{"compound": "antifluorite sodium telluride", "system": "at 1.5 GPa", "method": "PBEsol", "min. optical phonon freq. at Γ (imag. as negative) [cm-1]": 155.4, "average lattice thermal conductivity at 300 K [W/m·K]": 5.425, "directionally averaged lattice thermal conductivity at 300 K without isotope scattering [W/m·K]": 5.513}
{"compound": "NbVC", "space_group": "P3m1", "method": "r2SCAN", "min. optical phonon freq. at Γ (imag. as negative) [cm-1]": 180.9}
{"compound": "antifluorite magnesium stannide", "system": "+2% biaxial strain in the (001) plane, other dimensions held", "method": "PBEsol", "min. optical phonon freq. at Γ (imag. as negative) [cm-1]": 176.3}
{"compound": "beta-cristobalite SiO2", "space_group": "I-42d", "method": "non-SCC DFTB (tight binding)", "energy relative to the rutile phase [meV/atom]": -163.1}